Simulation summary

Calculations on R-3m Ba3Nb2O8(01-12) on I4/mmm Sr3Ti2O7(001) with r²SCAN+rVV10 with HSE06 band edges yield a valence offset (film less substrate) of -1.92 eV and a conduction offset (film less substrate) of 0.818 eV.
With r²SCAN+rVV10 with HSE06 band edges, we obtain for Pna21 BeSiN2(010) on P-3m1 CaMg2N2(10-11) a valence offset (film less substrate) of -1.32 eV and a conduction offset (film less substrate) of 1.87 eV.
With r²SCAN+rVV10 with HSE06 band edges, we obtain for a RbIO₃(112̄0) [R3m]/Ca₂Nb₂O₇(110) [Fd3̄m] junction a valence offset (film less substrate) of -0.527 eV and a conduction offset (film less substrate) of 0.134 eV.
With r²SCAN+rVV10 with HSE06 band edges, we obtain for a LaSeF(101̄0) [P6₃/mmc]/NaBr(100) [Fm3̄m] junction a valence offset (film less substrate) of 1.50 eV and a conduction offset (film less substrate) of -1.39 eV.